Simulation summary

4H-silicon carbide, defect pair of antisite C on the Si sublattice and antisite Si on the C sublattice, in its lowest form at each charge by DD-r2SCAN (remark: not checked against measurements) -> trace of the relaxation volume tensor for q = +1, EF at the VBM 3.8 Å^3, defect relaxation volume in charge state +1 at EF = E_CBM 4.2 Å^3, biaxial strain coefficient of the formation energy ((001) plane, tensile strain positive) in charge state +1, Fermi energy at the valence-band maximum -91 meV/%, lowest slope of formation energy vs. tensile strain among defect orientations, uniaxial stress along [100], charge +1, Fermi level at the valence band maximum -71 meV/%, strain coefficient of the formation energy (tension positive) for uniaxial loading along [100] with free lateral relaxation, most positive over orientations, charge +1, Fermi level at EV 32 meV/%